First-principles data

crystal & case & functional & remark & Rh-C distance in the transition state (breaking bond) [Å] & magnitude of the transition state's imaginary frequency (rigid slab) [cm-1] & net Bader charge on the adsorbate in the transition state [e] & zero-point correction to the forward barrier [eV] \\
\hline
reaction RhCp(CO)2* → Rh(CO)2* + (Cp)* on Rh(111) precovered with 3.8 NH per nm² & 1.57 nm² of surface per periodic cell & rev-vdW-DF2 & DFT didn't follow the whole path & 2.49 & 134 & -0.57 & -0.12 \\